DFT results

## Ga2RuSc4Zn in #166
DFT (r2SCAN) results
quadrupole coupling size (Zn): 4.72 MHz
highest NQR line (Zn): 1.42 MHz
field gradient Vzz (Ga): 0.94 ×10²¹ V/m²
field gradient's asymmetry (Ga): 0.00
quadrupole coupling size (Ga): 3.89 MHz
highest NQR line (Ga): 1.95 MHz

## Ca2Ga3GeIr4 in #115
DFT (r2SCAN) results
quadrupole coupling size (Ge): 8.98 MHz
highest NQR line (Ge): 1.50 MHz

## CoCuTi2 in #123
DFT (r2SCAN) results
quadrupole coupling size (Co): 8.14 MHz
highest NQR line (Co): 1.74 MHz
field gradient Vzz (Cu): 0.40 ×10²¹ V/m²
field gradient's asymmetry (Cu): 0.00
quadrupole coupling size (Cu): 2.11 MHz
highest NQR line (Cu): 1.05 MHz

## HfNbSe4 in C2/m
r2SCAN+rVV10 results
quadrupole coupling size (Nb): 44.9 MHz
highest NQR line (Nb): 7.40 MHz

## Cu2SSe2Zr in #12
DFT (r2SCAN) results
quadrupole coupling size (S): 8.27 MHz
highest NQR line (S): 4.37 MHz

## BGaNb4 in #124
DFT (r2SCAN) results
quadrupole coupling size (Ga): 24.0 MHz
highest NQR line (Ga): 12.0 MHz
field gradient Vzz (B): 1.22 ×10²¹ V/m²
field gradient's asymmetry (B): 0.00
quadrupole coupling size (B): 1.19 MHz
highest NQR line (B): 0.596 MHz

## HKNa2O2 in #107
DFT (r2SCAN) results
quadrupole coupling size (Na): 3.16 MHz
highest NQR line (Na): 1.74 MHz
field gradient Vzz (H): 2.60 ×10²¹ V/m²
field gradient's asymmetry (H): 0.00
quadrupole coupling size (H): 0.180 MHz
highest NQR line (H): 0.135 MHz

## CoPZr in #62
DFT (r2SCAN) results
quadrupole coupling size (Co): 19.8 MHz
highest NQR line (Co): 4.21 MHz
field gradient Vzz (P): 3.37 ×10²¹ V/m²
field gradient's asymmetry (P): 0.02

## Ba2CuPd6Si in #12
DFT (r2SCAN) results
quadrupole coupling size (Cu): 27.2 MHz
highest NQR line (Cu): 13.7 MHz
field gradient Vzz (Si): -4.90 ×10²¹ V/m²
field gradient's asymmetry (Si): 0.15

## CaNiSi in #14
DFT (r2SCAN) results
quadrupole coupling size (Ni): 8.08 MHz
highest NQR line (Ni): 4.42 MHz
field gradient Vzz (Si): -4.20 ×10²¹ V/m²
field gradient's asymmetry (Si): 0.89

## NiPdZr in #12
DFT (r2SCAN) results
quadrupole coupling size (Ni): 23.2 MHz
highest NQR line (Ni): 11.8 MHz
field gradient Vzz (Pd): -6.48 ×10²¹ V/m²
field gradient's asymmetry (Pd): 0.14
quadrupole coupling size (Pd): 103 MHz
highest NQR line (Pd): 30.9 MHz

## As2O8ScTl3 in #164
DFT (r2SCAN) results
quadrupole coupling size (As): 41.0 MHz
highest NQR line (As): 20.5 MHz